Simulation summary

Q: What does DD-PBE0 on HSE06 geometries give for the Ba(Hf)–Vac(O) complex in monoclinic hafnium oxide (P2_1/c, #14) (charge +1, spin 1/2, on the O site with 3 Hf at a mean 2.08 Å, about C1 symmetry, nucleus: Hf with 7 O at 2.05 to 2.19 Å, 2.07 Å from the atom with the most spin) (remark: this charge is never the stable one)?
A: The net spin within the atom's Voronoi cell is -0.020 electrons.